Calculated properties

According to hybrid DFT (HSE06), omega-Nb in P6/mmm (+3% uniaxial strain along [1-100], other dimensions held) has a theoretical E_gap of 0.0 eV. In experiments on unstrained Nb (Im-3m), the band gap is 0 eV (a metal, no gap).

At the DFT (PBEsol) level, Lu₃CuO₆ in P-1 ([100] axis strained uniaxially by +1%) shows a theoretical E_gap of 0.4 eV.

According to DD-r²SCANH, RbIrS2 in R3m has a theoretical E_gap of 2.3 eV.

At the DFT-LDA level, CuScO₂ in C2/m shows a theoretical E_gap of 2.2 eV. In the lab, CuScO2 (phase not stated) shows an optical gap of 3.3 eV.

According to r²SCAN+D3(BJ), wurtzite BP has a theoretical E_gap of 1.2 eV. In experiments on BP (adamantine, F-43m), the band gap is 2.0 eV (300 K).

At the hybrid DFT (HSE06) level, B19 MoIr in Pmma shows a theoretical E_gap of 0.0 eV. Measurements on it find a band gap of 0 eV (a metal, no gap).

At the hybrid DFT (HSE06) level, MgZnCdSe₂Te in P1 shows a theoretical E_gap of 2.2 eV.

At the HISS level, TaCoAl5 in P4/mmm shows a theoretical E_gap of 0.0 eV.

At the vdW-DF-C09 level, ZrTiS4Br3Cl in P1 shows a theoretical E_gap of 0.9 eV.

At the DFT (PBEsol) level, TaW₃Mo₄ in Pmm2 shows a theoretical E_gap of 0.0 eV.

At the SG4 level, LuAlSi₂O₇ in C2 shows a theoretical E_gap of 4.8 eV.

At the DD-r²SCANH level, Cs2K2ZnAs2 in R-3m shows a theoretical E_gap of 1.9 eV.

At the LAK level, LaNiGa₃ in I4mm shows a theoretical E_gap of 0.0 eV.

At the RS-DDH level, 3R-MoS₂ in R3m (+1.2% [1-100]/[0001] shear strain) shows a theoretical E_gap of 1.4 eV.

At the hybrid DFT (HSE06) level, LiCdPTe4 in I-4 shows a theoretical E_gap of 1.4 eV.

At the hybrid DFT (HSE06) level, Rb₂ScCl₅ in P4/mmm shows a theoretical E_gap of 4.9 eV.

At the DFT (PBEsol) level, MgLaCuZn in F-43m (on the lattice of MgScCuZn) shows a theoretical E_gap of 0.0 eV.

According to hybrid DFT (HSE06), Sr₃SnO₄ in Amm2 has a theoretical E_gap of 2.8 eV.

At the DD-RSH-CAM level, Rb₂H₂Se in C2/c (in the Rb₂H₂Te lattice) shows a theoretical E_gap of 4.8 eV.

At the hybrid DFT (HSE06) level, Ni₆GeSi₂ in P-62m (remark: doubtful: it relaxed to a cell whose proportions differ from the given one's by over 8%) shows a theoretical E_gap of 0.0 eV.

According to MGGAC, LiInTe₂ in P-3m1 (at 2 GPa) has a theoretical E_gap of 1.0 eV. Experimentally, LiInTe2 (tetragonal, I-42d) at ambient pressure has a band gap of 1.5 eV (direct).

According to HISS+SOC, SrCu₂Se₂ in P-3m1 has a theoretical E_gap of 2.1 eV.

According to r²SCAN+SOC, Co₄ZrTaSi₄ in Cmmm (under biaxial strain of +1.6% in the (001) plane, other dimensions fixed) has a theoretical E_gap of 0.0 eV.

According to hybrid DFT (HSE06), W2VMo3Cr2 in I4mm has a theoretical E_gap of 0.0 eV.